Calculated properties

At the r2SCAN + Boltzmann transport level, ScOs2 (P63/mmc) (remark: this method missed its lab check; the mean free path is too short for Boltzmann transport to be reliable) shows a ρ_a(673 K), phonon-limited of 233 μΩ·cm, an electrical resistivity due to phonon scattering at 673 K, current along c of 87.0 μΩ·cm and a ρ_ph,avg at 673 K (average over directions) of 149 μΩ·cm.
At the DD-r2SCAN level, a P_Si-H_i pair in 4H-SiC (P63mc) (in its lowest form at each charge) (remark: the pair may not be bound; its two charges lie on unlike sites or axes; not checked against measurements) shows an ε(2+/0) − E_v of 1.46 eV, a shift per unit pressure of the (+2/0) defect level measured from the valence band edge, E_T − E_V of 1 meV/GPa and a pressure coefficient of the (+2/0) transition level relative to the conduction band, as depth below the CBM of 2 meV/GPa.
At the B2GP-PLYP-D3(BJ)//ωB97X-D3(BJ) level, the gas-phase dissociative ionization e⁻ + AlH(NMe2)2 → AlH(NMe2) + NMe2⁺ + 2 e⁻ (remark: not checked against measurements; a ground state's spin is unsure; the ion is taken intact, though it has a lower isomer) shows a 0 K thermochemical threshold energy of 12.71 eV.
At the HSE06-D3//r2SCAN+rVV10 level, CO on amorphous Al2O3 bearing 7.2 nm⁻² F (coverage 0.90 per nm², intact) (remark: not checked against measurements; one small patch, and a learned potential made the glass; the surface is metastable, as it has a lower form) shows an E_ad (negative values indicate attraction to the surface) of -0.60 eV.
According to ωB97M-V//ωB97X-D3(BJ), gaseous HfCl(NH2)2 (name: diamidochlorohafnium) has a positive-ion energy change on relaxing from the neutral's geometry of -0.21 eV and an energy of the relaxed anion relative to the anion at the neutral geometry of -0.10 eV.
According to optB88-vdW//r2SCAN+rVV10, the reaction Si(nPr)(OMe)3 → Si(nPr)(OMe)2* + OMe* (Si(nPr)(OMe)3 = trimethoxy(propyl)silane) on hydroxylated monoclinic ZrO2(-111), with 4.5 bridging OH per nm² (1.33 nm² cell) (remark: not checked against measurements) has a ΔE, separated reactants → adsorbed products of -1.73 eV.
According to HSE06, an adatom of Ge on free-standing monolayer 2H-WS2 (remark: such sites, shapes and spins missed their lab check) has a perpendicular height of the Ge atom above the sheet's outermost atomic plane for q = +1 of 1.92 Å, a Bader charge of Ge for the defect in charge state +1 of 0.69 e, a net spin polarization N_↑ − N_↓ in the 0 charge state of 2 Bohr magnetons, a minimum Ge–S distance for defect charge 0 of 2.36 Å, a perpendicular height of the Ge atom above the sheet's outermost atomic plane for q = 0 of 2.35 Å and a Bader charge of Ge for the defect in charge state 0 of 0.22 e.
At the ωB97M-V//ωB97X-D3(BJ) level, the gas-phase dissociative ionization e⁻ + InH2(SMe) → InH2⁺ + SMe + 2 e⁻ (remark: not checked against measurements) shows a 0 K thermochemical threshold energy of 9.76 eV.